Calculated properties

## interstitial O₂ molecule in amorphous In-Ga-Zn oxide (In:Ga:Zn = 1:4:1), charge -1, as a superoxide ion, with O bonded to In at 2.30 Å, and O bonded to Zn at 2.14 Å, Zn at 2.18 Å
r²SCAN results
remark: a learned potential made the glass
O-O bond length: 1.322 Å
highest harmonic wavenumber of the defect's atoms, with the host held: 1174 cm-1
mean Bader charge of that O: -0.38 e

## Zn and Hf co-doped wurtzite AlN (8.33% and 8.33% of cation sites, respectively), stress-free, one quasi-random Al40Zn4Hf4N48 cell, uniform polarization reversal through the layered hexagonal structure
GGA-PBEsol results
remark: not checked against measurements
switching barrier: 154.7 meV per formula unit
energy of the reversed state relative to the start, with the dopants left in place: 1.6 meV per formula unit
spontaneous polarization (half the charge switched along c): 124.4 μC/cm²

## bare Si(100), with buckled dimers (p(2×2)), C atom (bonded to H, 2 C and Ru; one of 9 alike) of intact adsorbed RuCp2, coverage 0.85 per nm²
r2SCAN ΔSCF on r2SCAN+rVV10 geometries results
remark: not checked against measurements; partly dissociated, with a bond stretched by over 18%
core-level C 1s binding-energy shift (relative to C bonded to H, 2 C and Ru in gaseous RuCp2): -0.05 eV
initial-state part of the C 1s shift (relative to C bonded to H, 2 C and Ru in gaseous RuCp2): 1.54 eV
final-state (screening) part of the C 1s shift (relative to C bonded to H, 2 C and Ru in gaseous RuCp2): -1.59 eV

## hexagonal vanadium disilicide (No. 180), substrate-free layer, 0.35 nm thick, parallel to the (101̄0) plane, 5 atomic layers, both faces Si-terminated and cut 0.64 Å above the next Si layer
r²SCAN results
remark: magnetic here, unlike the bulk, perhaps spuriously
relaxed interlayer spacing (layers 1 and 2 from the top): 0.845 Å
relaxed interlayer spacing (layers 2 and 3 from the top): 0.404 Å
relaxed interlayer spacing (layers 3 and 4 from the top): 0.404 Å